First-principles data

| Formula | System | Functional | Remark | ¹¹⁵In quadrupole coupling C_Q (eQV_zz/h) [MHz] |
|---|---|---|---|---|
| amorphous InGaZnO4 cooled from the melt at 3 K/ps | In atom (bonded to 5 O; 3.97 Å from the defect) at an O vacancy (charge 0; the missing O was bonded to 1 In, 1 Ga and 2 Zn; nearest metals Zn at 1.4 Å, Zn at 1.7 Å, In at 2.3 Å, Ga at 2.7 Å and Ga at 3.1 Å) | LAK on r2SCAN geometries | such values missed their lab check, which had only other elements; a learned potential made the glass; includes a lasting rearrangement of the glass | -102 |
| a-In2O3 | In atom (bonded to 5 O; 3.67 Å from the defect) at interstitial H (charge -1; as H on metal; nearest metals In at 1.8 Å, In at 2.0 Å, In at 2.8 Å, In at 3.2 Å and In at 3.3 Å) | LAK on r2SCAN geometries | such values missed their lab check, which had only other elements; a learned potential made the glass; usually not the lowest form at this charge | 123 |
| amorphous indium gallium zinc oxide with an atomic ratio of In:Ga:Zn = 10:1:1 | In atom (bonded to 6 O; 3.41 Å from the defect) at interstitial H (charge -1; as a hydroxyl; nearest metals Ga at 2.4 Å, In at 2.8 Å, In at 3.0 Å, In at 3.1 Å and In at 3.1 Å) | LAK on r2SCAN geometries | such values missed their lab check, which had only other elements; a learned potential made the glass; metals trap two of the electrons, and in HSE06 such forms are almost never as stable as charge +1; includes a lasting rearrangement of the glass | -140 |
| amorphous indium gallium zinc oxide with an atomic ratio of In:Ga:Zn = 2:1:1 | In atom (bonded to 5 O; 3.66 Å from the defect) at an O vacancy holding one H (charge -1; as H on metal; the missing O was bonded to 1 In and 2 Ga; nearest metals Ga at 1.8 Å, In at 2.1 Å, Ga at 2.7 Å, In at 3.2 Å and Zn at 3.3 Å) | HSE06 on r2SCAN geometries | such values missed their lab check, which had only other elements; a learned potential made the glass; it may ionize in a larger cell; metals trap two of the electrons, and in HSE06 such forms are almost never as stable as charge +1; includes a lasting rearrangement of the glass | 296 |